Simulation summary

| crystal | case | functional | basal-plane ρλ [10⁻¹⁶ Ω m²] | c-axis resistivity–mean free path product [10⁻¹⁶ Ω m²] | E_strain [meV per atom] | uniaxial stress σ (positive in tension) [GPa] |
|---|---|---|---|---|---|---|
| bcc vanadium | ε_[001] = +1.5%, uniaxial | GGA-PBEsol | 3.376 | 3.437 | 1.249 | 2.391 |